Calculations on Ni on Zr's site in monoclinic ZrO2 (P21/c) (charge -2, spin 1, about C1 symmetry, nucleus: O with 2 Zr at 2.00 to 2.03 Å and 1 Ni at 2.04 Å, 2.04 Å from the atom with the most spin) with r2SCAN on HSE06 geometries yield an e²qQ/h for ¹⁷O of -0.99 MHz and a spin-up minus spin-down electron count in the atom's Voronoi cell of 0.066 electrons.
With r2SCAN on HSE06 geometries, we obtain for Ti on Hf's site next to interstitial O in HfO2 (Pca21) (charge +1, spin 1/2, about C1 symmetry, nucleus: O with 1 Ti at 2.04 Å and 2 Hf at 2.04 to 2.17 Å, 2.43 Å from the atom with the most spin) (remark: this charge is never the stable one; the electron may be partly the host's own; the sign means little, as η is near 1) an e²qQ/h for ¹⁷O of -1.57 MHz.
Calculations on Mg on Ga's site next to Mg on Ga's site in beta-Ga2O3 (C2/m) (charge +1, spin 3/2, on the Ga site with 6 O at a mean 2.00 Å and the Ga site with 6 O at a mean 2.00 Å, about C1 symmetry, nucleus: O with 2 Ga at 1.91 to 2.10 Å and 1 Mg at 2.14 Å, 3.15 Å from the atom with the most spin) with r2SCAN on HSE06 geometries yield an e²qQ/h for ¹⁷O of -11.6 MHz and a spin-up minus spin-down electron count in the atom's Voronoi cell of 0.757 electrons.
With r2SCAN on HSE06 geometries, we obtain for Mn replacing Hf in ordered Hf0.5Zr0.5O2 (Pc) (polar orthorhombic phase, Hf and Zr in alternate (001) planes, charge -1, spin 2, about C1 symmetry, nucleus: O with 2 Zr at 1.97 to 2.09 Å and 1 Mn at 2.12 Å, 2.12 Å from the atom with the most spin) an e²qQ/h for ¹⁷O of 1.26 MHz and a spin-up minus spin-down electron count in the atom's Voronoi cell of 0.084 electrons.
Calculations on interstitial Ir in alpha-quartz O2Si (P3_221) (charge +2, spin 1/2, about C1 symmetry, nucleus: O with 2 Si at 1.62 to 1.64 Å, 2.78 Å from the atom with the most spin) with r2SCAN on HSE06 geometries yield an e²qQ/h for ¹⁷O of -5.11 MHz and a spin-up minus spin-down electron count in the atom's Voronoi cell of 0.034 electrons.
With r2SCAN on HSE06 geometries, we obtain for W on Sn's site in rutile SnO2 (P42/mnm) (charge +1, spin 1/2, about D2h symmetry, nucleus: O with 3 Sn at 2.06 to 2.08 Å, 3.8 Å from the atom with the most spin, mean of 4 alike) (remark: sensitive to the k-mesh) an e²qQ/h for ¹⁷O of 6.45 MHz and a spin-up minus spin-down electron count in the atom's Voronoi cell of 0.008 electrons.
With PBEsol on HSE06 geometries, we obtain for B replacing Si next to N replacing O in HfO4Si (I4_1/amd) (charge -1, spin 1/2, about Cs symmetry, nucleus: O with 1 Si at 1.62 Å and 2 Hf at 2.11 to 2.25 Å, 2.88 Å from the atom with the most spin, mean of 2 alike) (remark: the sign means little, as η is near 1) an e²qQ/h for ¹⁷O of 2.28 MHz.
With r2SCAN on HSE06 geometries, we obtain for Mg replacing Al next to Y replacing Al in α-Al2O3 (R-3c) (charge +1, spin 1, about C1 symmetry, nucleus: O with 3 Al at 1.89 to 1.95 Å, 1 O at 2.16 Å and 1 Mg at 2.41 Å, 2.76 Å from the atom with the most spin) an e²qQ/h for ¹⁷O of -8.16 MHz and a spin-up minus spin-down electron count in the atom's Voronoi cell of 0.551 electrons.